Calculations on InAl2N3(010) in Cc, #9 (4.9 Å film) with hybrid DFT (HSE06) yield a calculated smallest valence-to-conduction band gap at the same k-point of 1.970 eV. With DFT (LDA), we obtain for BaSr2Fe2O6(101) in I4/mmm, #139 (7.6 Å film) (remark: not the ground state) a D(E) averaged from about 0.2 eV below to about 0.2 eV above EF of 0.326 states/eV per atom, a spin polarization near EF of -69.56 % and a maximum atom-resolved spin moment of 3.688 μB. Calculations on a V_Ru^{0} center in RuRhCo in I4mm, #107 (27-atom cell) with hybrid DFT (HSE06) (remark: doubtful: the run may have ended in a false, metastable or unconverged electronic or spin state) yield a D(E) averaged from about 0.4 eV below to about 0.4 eV above EF of 0.601 states/eV per atom, a spin polarization near EF of 10.60 %, a total spin magnetic moment of the cell of 32.47 μB and a maximum atom-resolved spin moment of 2.502 μB. Calculations on a V_Se^{0} center in PdTeSe in P2_1/m, #11 (48-atom cell, from the pure elements) with DFT-PBEsol yield a defect formation enthalpy ΔHf of 1.19 eV. With MS2, we obtain for Sb4SiSe7S in R3m, #160 an optical absorption threshold at 10 per micron of 1.656 eV, a reflectance at 589 nm of 40.87 %, an optical constant n at 589 nm of 4.393, an imaginary refractive index (589 nm) of 0.796, an optical constant n at 193 nm of 1.172 and an imaginary refractive index (193 nm) of 1.813. Calculations on Ir2RhAl8(001) in Immm, #71 (11.4 Å film) with DFT (r2SCAN) yield a surface energy σ of 1.81 J m⁻². With PET-MAD-S 1.6 (machine-learned potential), we obtain for Ga substituting for Zn in SrPtZn in P63/mmc (1 in 8) a substitution energy of -0.43 eV. Calculations on a neutral Pt vacancy in Pt3In8Ga in Pm-3m (24-atom cell) with hybrid DFT (HSE06) yield a D(E) averaged from about 0.4 eV below to about 0.4 eV above EF of 0.303 states/eV per atom. With hybrid DFT (HSE06), we obtain for an Ag_Ti center in HfTiMoSi6 in P2, #3 (1 in 4) a substitution energy of 4.16 eV. With rVV10, we obtain for CaMnIrGe2(100) in I-4m2, #119 (4.0 Å film) (remark: doubtful: it includes the strain energy of another functional's geometry) a surface energy σ of 1.28 J m⁻². With r²SCAN-L, we obtain for InBi (indium bismuthide) in P2/m, #10 a D(E) averaged from about 0.4 eV below to about 0.4 eV above EF of 0.520 states/eV per atom. With PET-OMat-S (machine-learned potential), we obtain for a neutral Fe vacancy (site 2 of 2) in LaFe2Si in R3m (32-atom cell, from the pure elements) a defect formation enthalpy ΔHf of 1.63 eV. Calculations on SnZn2Sb2(100) in I4cm, #108 (16.6 Å film) with hybrid DFT (HSE06) (remark: doubtful: it includes the strain energy of another functional's geometry) yield a surface energy σ of 0.33 J m⁻². With SOGGA, we obtain for the (100) surface of SrRh2Ga2 in I4/mmm (6.5 Å film) (remark: doubtful: it includes the strain energy of another functional's geometry) a surface energy σ of 1.52 J m⁻². With ωB97X, we obtain for Li4Hf3TiRh4Pb4 in P-43m, #215 an optical absorption threshold at 10 per micron of 5.709 eV, a reflectance at 589 nm of 26.47 %, an optical constant n at 589 nm of 3.119, an imaginary refractive index (589 nm) of 0.000, an optical constant n at 193 nm of 5.054 and an imaginary refractive index (193 nm) of 2.767. Calculations on SrCaNF(11-20) in R3m, #160 (9.0 Å film) with sX-LDA yield a calculated energy band gap of 0.95 eV. With DFT (LDA), we obtain for BaCa2Au2(110) in Cmc2_1, #36 (8.3 Å film) a calculated energy band gap of 0.00 eV. With rVV10, we obtain for a V_S^{0} center (site 2 of 3) in Mo3S3Se2Te in P3m1, #156 (36-atom cell) (remark: doubtful) a total spin magnetic moment of the cell of 0.261 μB and a maximum atom-resolved spin moment of 0.078 μB. Calculations on Pd5Cu2Sb(100) in I4/mmm, #139 (6.1 Å film) with r²SCAN+SOC yield a vacuum work function of 4.70 eV. With DFT (r2SCAN), we obtain for Y8FeGa2 in C2/m, #12 a shortest interatomic distance of 2.845 Å. With r²SCAN+rVV10+SOC, we obtain for a Cu_Ge center (site 2 of 3) in Ge3Sb2Se3Te3 in Cm, #8 (1 in 9) a D(E) averaged from about 0.4 eV below to about 0.4 eV above EF of 0.214 states/eV per atom. With hybrid DFT (HSE06), we obtain for a V_Cu^{0} center in CaMg2Cu4 in I4/mmm, #139 (28-atom cell, from the pure elements) (remark: doubtful: it includes the strain energy of another functional's geometry) a defect formation enthalpy ΔHf of 0.56 eV. Calculations on Ag2TlAlS4 in I-4, #82 with DD-RSH-CAM yield a calculated energy of the lowest unoccupied state relative to the highest occupied state of 1.708 eV. Calculations on Hf2ZrTiPt4S16 in C2/m, #12 with DFT (LDA) (remark: doubtful: it includes the strain energy of another functional's geometry) yield a ΔH_mix relative to HfZrPt2S8 (P2/m) and HfTiPt2S8 (P2/m) of -0.778 meV atom⁻¹.